[r2SCAN+rVV10] melt-quenched amorphous AlHfZrOx (Al:Hf:Zr = 66:23:11) (remark: a learned potential made the glass): density (d) = 5.124 g/cm³, elastic modulus (E) = 146 GPa, average cation CN = 5.16, average bond length = 1.934 angstrom, formation energy = -3.39 eV atom⁻¹
[r2SCAN+rVV10] amorphous Ta79Hf21 oxide (remark: a learned potential made the glass): density (d) = 7.881 g/cm³, elastic modulus (E) = 99.7 GPa, average cation CN = 5.74, average bond length = 1.989 angstrom, formation energy = -3.15 eV atom⁻¹